| compound | symmetry | case | functional | remark | result | experimental value |
|---|---|---|---|---|---|---|
| Au$_{2}$La | P6/mmm, No. 191 | - | WC | - | N(E) within ~0.2 eV of E$_{F}$ 0.799 states/eV per atom; ⟨v$_{F}$⟩ 4.581 10⁵ m/s | - |
| GeCdSeTe | P$\bar{6}$m2, No. 187 | using the GeZnSeTe cell parameters | rev-vdW-DF2 | - | N(E) within ~0.2 eV of E$_{F}$ 0.571 states/eV per atom | - |
| PbBeSSe | Pmm2 | - | DFT (PBEsol) | doubtful | N(E) within ~0.2 eV of E$_{F}$ 0.070 states/eV per atom | - |
| PtCo$_{3}$Fe$_{4}$ | Cmmm, No. 65 | - | DFT (PBE) | - | N(E) within ~0.2 eV of E$_{F}$ 0.968 states/eV per atom; spin polarization P close to the Fermi level -68.96 %; maximum local spin moment 2.826 Bohr magnetons | - |
| V2NbTa2C5 | Immm | - | DFT (PBEsol) | - | N(E) within ~0.2 eV of E$_{F}$ 0.460 states/eV per atom | - |
| Ge2S3Te | P3m1 | - | PBE+D3(BJ) | - | N(E) within ~0.2 eV of E$_{F}$ 0.378 states/eV per atom | - |
| FeCoTe₂ | Imm2, orthorhombic | - | DFT (PBEsol) | - | N(E) within ~0.2 eV of E$_{F}$ 0.898 states/eV per atom; spin polarization P close to the Fermi level -8.43 %; maximum local spin moment 1.627 Bohr magnetons | - |
| MnBiO$_{3}$ | R3m, No. 160 | -3% equibiaxial strain in (11$\bar{2}$0) | DFT (PBE) | - | N(E) within ~0.2 eV of E$_{F}$ 0.132 states/eV per atom; spin polarization P close to the Fermi level 94.33 %; maximum local spin moment 3.654 Bohr magnetons; mean in-plane stress (negative in compression) -5.803 GPa | unstrained MnBiO3 (monoclinic perovskite, C2): ordered moment = 3.2 μB (for Mn, 20 K, neutron powder diffraction) |
| AlCr$_{2}$B$_{2}$ | Cmmm, No. 65 | - | AM05 | - | N(E) within ~0.2 eV of E$_{F}$ 0.479 states/eV per atom | - |
| rock-salt TiN | - | -1% equibiaxial strain in (110) | DFT (PBEsol) | - | N(E) within ~0.2 eV of E$_{F}$ 0.396 states/eV per atom; ⟨v$_{F}$⟩ 7.397 10⁵ m/s; elastic strain energy 3.611 meV per atom; mean in-plane stress (negative in compression) -6.418 GPa | - |
| ordered NiSi$_{0.25}$Ge$_{0.75}$ | Cm, No. 8 | uniaxial strain ∥ [100]: -2.4% | r2SCAN meta-GGA | - | N(E) within ~0.2 eV of E$_{F}$ 0.355 states/eV per atom | - |
| Zr2TiVC4 | Pmmm | - | DFT (PBE) | - | N(E) within ~0.2 eV of E$_{F}$ 0.320 states/eV per atom | - |
| Ni2AlAs | Pmc21 | +3% biaxial strain in the (100) plane | DFT (PBEsol) | - | N(E) within ~0.2 eV of E$_{F}$ 0.380 states/eV per atom; elastic strain energy 10.78 meV per atom; mean in-plane stress (negative in compression) 4.228 GPa | - |
| W$_{2}$NbHfSi$_{4}$ | Pmm2, No. 25 | - | DFT (PBEsol) | - | N(E) within ~0.2 eV of E$_{F}$ 0.430 states/eV per atom | - |
| MoSnO$_{4}$F$_{2}$ | Pmmm, No. 47 | at p = 2 GPa | DFT-LDA | - | N(E) within ~0.2 eV of E$_{F}$ 0.234 states/eV per atom | - |
| CrW$_{4}$ | R$\bar{3}$m, No. 166 | biaxially strained by -3% in the (11$\bar{2}$0) plane, cell otherwise fixed | r2SCAN meta-GGA | - | N(E) within ~0.2 eV of E$_{F}$ 0.466 states/eV per atom; elastic strain energy 66.70 meV per atom; mean in-plane stress (negative in compression) -25.50 GPa | - |
| PtRh | R$\bar{3}$m, No. 166 | - | DFT (PBE) | - | N(E) within ~0.2 eV of E$_{F}$ 1.763 states/eV per atom; ⟨v$_{F}$⟩ 4.082 10⁵ m/s | - |
| ordered W$_{0.5}$Mo$_{0.5}$ | R$\bar{3}$m, No. 166 | - | DFT (PBEsol) | - | N(E) within ~0.2 eV of E$_{F}$ 0.775 states/eV per atom | - |
| MoNbSe$_{4}$ | P$\bar{6}$m2, No. 187 | - | rev-vdW-DF2 | - | N(E) within ~0.2 eV of E$_{F}$ 0.472 states/eV per atom | - |
| Ag$_{3}$V | Pm$\bar{3}$m, No. 221 | - | DFT (PBE) | - | N(E) within ~0.2 eV of E$_{F}$ 0.687 states/eV per atom; ⟨v$_{F}$⟩ 3.356 10⁵ m/s; spin polarization P close to the Fermi level 38.31 %; maximum local spin moment 2.767 Bohr magnetons | - |
| TaNbCN | P3m1 | -1.2% uniaxial strain along [0001] | RPBE | - | N(E) within ~0.2 eV of E$_{F}$ 0.504 states/eV per atom; ⟨v$_{F}$⟩ 3.815 10⁵ m/s | - |
| CuSc | Pm$\bar{3}$m, No. 221 | using the YCu cell parameters | DFT-LDA | - | N(E) within ~0.2 eV of E$_{F}$ 0.781 states/eV per atom; ⟨v$_{F}$⟩ 4.415 10⁵ m/s | - |
| fcc Ti | - | - | TPSS | - | N(E) within ~0.2 eV of E$_{F}$ 1.646 states/eV per atom; ⟨v$_{F}$⟩ 3.503 10⁵ m/s; modulus of rigidity (Hill average) 40.97 GPa; Young's modulus E in the Hill approximation 110.0 GPa; elastic stiffness c11 145.1 GPa; elastic stiffness c12 102.6 GPa | Ti (α, P63/mmc): shear modulus = 45.6 GPa; Ti (α, hcp, P63/mmc): Young's modulus = 116 GPa (annealed) |
| Sc3Y2N5 | I4/mmm | on the lattice of Sc3In2N5 | DFT (PBE) | - | N(E) within ~0.2 eV of E$_{F}$ 0.028 states/eV per atom | - |